cubic AlCo2Ru (Fm-3m); PET-OMat-S (machine-learned potential); bulk modulus K: 186 GPa
(100) tetragonal NiRu3Y4 surface (I4/mmm), slab thickness = 9.5 Å; DFT (r2SCAN); surface formation energy: 1.61 J/m²
(010) monoclinic Li3SbNi2O6 surface (C2/m), slab thickness = 13.4 Å; LDA+U (remark: doubtful: it includes the strain energy of another functional's geometry); surface formation energy: 1.65 J/m²
monoclinic TiZrSe4 (C2/m), isolated sheet, 2-layer-thick film; r2SCAN+D3(BJ); conduction band minimum below the vacuum level: 5.47 eV
Ba2TiFeO6 (Fm-3m), Zr substituting for Ti, 1 in 4; DFT (r2SCAN); lattice parameter along the a axis: 7.989 Å; mean dopant–neighbour distance over the 6 closest atoms: 2.092 Å; relative change in volume per atom: 1.756 %
(0001) trigonal tellurium surface, slab thickness = 11.9 Å; HSEsol; VBM depth below vacuum: 5.50 eV; vs lab value: Te (P3121): ionisation energy 4.9 eV (photoemission threshold)
triclinic ZrAg2Cs2S3Se (P1), neutral O in an interstitial position, calculated in a cell of 36 atoms; DFT (r2SCAN); maximum change in position of a host atom: 0.553 Å
orthorhombic VMoTa2S8 (Pmm2), neutral H in an interstitial position, relative to the pure elements, supercell of 24 atoms; BEEF-vdW (remark: doubtful: it includes the strain energy of another functional's geometry); ΔEf: 0.10 eV
(110) orthorhombic Zr2ScMg surface (Pmm2), slab thickness = 10.3 Å; DFT-PBEsol; density of electronic states g(E) within roughly 0.2 eV on either side of the Fermi level: 1.363 states/eV per atom
(001) orthorhombic ZnAg2F5 surface (Cmcm), slab thickness = 10.6 Å; HISS (remark: doubtful: it includes the strain energy of another functional's geometry); surface formation energy: 0.07 J/m²
monoclinic Bi2ScS4Br (C2/m), neutral S-on-Br antisite, relative to the pure elements, supercell of 48 atoms; DFT (LDA) (remark: doubtful: it includes the strain energy of another functional's geometry); ΔEf: 2.70 eV
(010) orthorhombic Al6CuRu3 surface (Amm2), slab thickness = 6.5 Å; DFT-PBEsol; surface formation energy: 1.77 J/m²
(11-20) hexagonal MoCoP2 surface (P63/mmc), slab thickness = 8.2 Å; PBEsol+DMFT; calculated Eg: 0.00 eV
monoclinic Ta2ScYO8 (P2); DFT (r2SCAN); average distance from Y to its 8 nearest neighbors: 2.445 Å; average distance from Sc to its 8 nearest neighbors: 2.389 Å
orthorhombic sodium uranate(V) (Pnma), N atom occupying an O lattice site (4-fold site), 1 of 24 replaced; DFT (r2SCAN) (remark: doubtful: it includes the strain energy of another functional's geometry); substitution energy: 4.37 eV
titanite-type CaGe2O5 (C2/c), Re substituting for Ca, 25% Re; hybrid DFT (HSE06); calculated maximum gap around the Fermi energy: 1.945 eV; calculated energy of the lowest unoccupied state relative to the highest occupied state: 0.661 eV; net spin magnetic moment per cell: 3 μB